{"compound": "antiperovskite GaFe3N", "system": "spins ferromagnetic", "method": "r²SCAN", "spin polarisation near the Fermi level [%]": -57.44, "largest spin moment on one atom [μB]": 2.191}
{"compound": "Sn4PbS5", "space_group": "No. 139", "method": "r²SCAN", "volume [Å³/atom]": 25.1}
{"compound": "AuCuIn2Sn4", "space_group": "P-3m1", "system": "-0.8% biaxial strain in the (10-10) plane", "method": "PBE+D3", "density of states within about 0.2 eV of the Fermi level [states/eV per atom]": 0.362}
{"compound": "NiCo2VSi8", "space_group": "No. 123", "system": "at 4 GPa", "method": "DFT-LDA", "density of states within about 0.4 eV of the Fermi level [states/eV per atom]": 0.456}
{"compound": "Ga6P5As", "space_group": "No. 146", "method": "SevenNet-0 (machine-learned potential)", "formation energy [eV/atom]": -0.41}
{"compound": "wurtzite ZnS", "system": "+0.75% uniaxial strain along [0001]", "method": "GGA-PBEsol", "mean transverse strain [%]": -0.183}
{"compound": "MgBr2", "system": "ultrathin sheet", "method": "GGA-PBEsol", "remark": "without LO-TO splitting", "highest zone-center phonon frequency [cm-1]": 337}
{"compound": "CoAl", "space_group": "No. 221", "system": "on the lattice of TiCo", "method": "optB86b-vdW", "density of states within about 0.2 eV of the Fermi level [states/eV per atom]": 0.678, "mean Fermi velocity [10⁵ m/s]": 2.621, "shear modulus (Hill average) [GPa]": 74.92, "Young's modulus (Hill average) [GPa]": 181.6, "elastic constant C11 [GPa]": 173.7, "elastic constant C12 [GPa]": 70.75, "measured": "unstrained CoAl (B2, Pm-3m): Young's modulus = 294 GPa"}
{"compound": "Hf2SiC", "space_group": "No. 123", "method": "GGA-PBE", "volume [Å³/atom]": 15.9}
{"compound": "CuBaO2", "space_group": "No. 65", "method": "MACE-MPA-0 (machine-learned potential)", "lowest optical phonon at the zone centre (negative if imaginary) [cm⁻¹]": 61.03}
{"compound": "ordered Ga0.5Al0.5N", "space_group": "No. 156", "method": "DFT-LDA", "volume [Å³/atom]": 10.7}
{"compound": "W2MoGeSi5", "space_group": "Cm", "system": "-3% uniaxial strain along [001]", "method": "optB88-vdW", "volume [Å³/atom]": 13.9}